First-principles data

r²SCAN gives the (110) surface of Hf2MnIr [Fm-3m] (no spin) a work function of 4.4 eV.
r²SCAN gives the (100) surface plane of tetragonal Pt$_{2}$Ca$_{3}$ [No. 127] a work function of 2.9 eV.